First-principles data

When Ga3PAsSb (Imm2, orthorhombic) is calculated with revPBE (remark: doubtful: it includes the strain energy of another functional's geometry), the formation energy from the elements is -0.25 eV atom⁻¹.

We ran PBEsol on Al4Bi2AsSb (P-42m) and found that its formation energy from the elements is -0.05 eV atom⁻¹.

When Pb2CoCdO4 (P4/mmm, tetragonal) is calculated with PBEsol, the formation energy from the elements is -0.82 eV atom⁻¹.

When Zr2NbCN2 (Immm) is calculated with WC (remark: doubtful: it includes the strain energy of another functional's geometry), the formation energy from the elements is -1.59 eV atom⁻¹.

When Ag2CuSn (Pmn2_1, orthorhombic) is calculated with PBEsol, the formation energy from the elements is 0.01 eV atom⁻¹.

We ran PBE+U on EuSn2Ge3 (Pbcm, orthorhombic) and found that its formation energy from the elements is -0.10 eV atom⁻¹.

When Ti2NbCN2 (Amm2) is calculated with r2SCAN, the formation energy from the elements is -1.49 eV atom⁻¹.

We ran SCAN on InAl3 (P6_3/mmc, hexagonal) (remark: doubtful: it includes the strain energy of another functional's geometry) and found that its formation energy from the elements is 0.12 eV atom⁻¹.

When Co2Pd2SiGe (P-6m2, hexagonal) is calculated with r2SCAN (remark: not the ground state; doubtful: it includes the strain energy of another functional's geometry), the formation energy from the elements is -0.14 eV atom⁻¹.

We ran PBEsol on WCu (R-3m, rhombohedral) and found that its formation energy from the elements is 0.41 eV atom⁻¹.

When In6GaAlN8 (P3m1, trigonal) is calculated with PET-OMat-S (machine-learned potential), the formation energy from the elements is -0.20 eV atom⁻¹.

We ran AM05 on Ta3NiSi4 (Pm, monoclinic) and found that its formation energy from the elements is -0.44 eV atom⁻¹.

We ran SevenNet-0 (machine-learned potential) on SnHfO3 (I4/m) and found that its formation energy from the elements is -2.57 eV atom⁻¹.

When hafnium orthosilicate (Pmc2_1, orthorhombic) is calculated with PBEsol (remark: doubtful: it includes the strain energy of another functional's geometry), the formation energy from the elements is -3.01 eV atom⁻¹. In experiments on HfSiO4 (hafnon (zircon structure), I41/amd), the formation enthalpy is -2050.6 kJ/mol (298 K, drop solution calorimetry).

We ran PBE on NaAgCl2 (P-3m1, trigonal) and found that its formation energy from the elements is -1.15 eV atom⁻¹.

We ran rev-vdW-DF2 on BiSbSe3 (R3m, rhombohedral) and found that its formation energy from the elements is -0.33 eV atom⁻¹.